Calculated properties

Si–H bond scission by OH⁻(aq) in the SiGe model cluster SiH(GeH3)(OH)–H, with 3 extra explicit water molecules and 1 M etchant, via an associative route
functional: DLPNO-CCSD(T)/CBS//B3LYP-D4 plus ωB97M-V/SMD solvation
remark: this method missed its lab check; the change with temperature is unreliable
log10 k (Eyring, per bond, k in s⁻¹, 80 °C, 1 M etchant): 2.5

wurtzite gallium nitride, missing Ga atom next to a substitutional Mn impurity at the Ga site, charge 0, spin 5/2, about Cs symmetry, nucleus: Ga with 4 N at 1.93 to 1.95 Å, 3.16 Å from the atom with the most spin, mean of 2 alike
functional: r2SCAN on HSE06 geometries
remark: may be spin-contaminated
C_Q(⁶⁹Ga): 13.5 MHz
atomic spin population (Voronoi partitioning): 0.017 electrons

the reaction cyclo[C(C(CH2)(CH3))CHCHC(CH3)(O)CHCH]* + O* → cyclo[C(C(CH)(CH3))CHCHC(CH3)(O)CHCH]* + OH* on Ru(10-11)
functional: harmonic transition-state theory on RPBE//rev-vdW-DF2
log10 k_b (s⁻¹ per site, unit coverages) at 300 °C: 4.0

HfB2 (P6/mmm), Li migration by the vacancy mechanism, on Hf's site, paired with a vacancy of Hf, rich limits set by the pure elements or spontaneous vacancies, ignoring other compounds
functional: PBEsol on r2SCAN geometries
remark: the same calculation in r2SCAN missed its lab check; may not be converged with the cell's size; diffusion in real samples may be far faster
Q with thermal equilibrium vacancies (Hf-rich limit): 10.69 eV
Q with thermal equilibrium vacancies (B-rich limit): 7.45 eV